First-principles data

When BCW4 [Pca2_1] (superlattice with a 2 + 2 repeat) is calculated with OFR2, the density of states within about 0.4 eV of the Fermi level is 0.452 states/eV per atom.

When CdPbSTe [R3m] is calculated with AM05, the hole mass (harmonic mean over directions) is 0.514 m_e.

When ordered Zn0.5Cd0.5CN2 [P-3m1] (superlattice with a 3 + 3 repeat) is calculated with HSE06, the onset of strong absorption (10 per μm) is 5.205 eV, the reflectance at 589 nm is 12.49 %, the refractive index at 589 nm is 2.093, the extinction coefficient at 589 nm is 0.000, the refractive index at 193 nm is 2.087 and the extinction coefficient at 193 nm is 1.410.

We ran PBEsol on TaNbZn4Tl2 [P4/mmm] (1 + 1 superlattice) and found that its refractive index at 193 nm is 1.050 and its extinction coefficient at 193 nm is 3.129.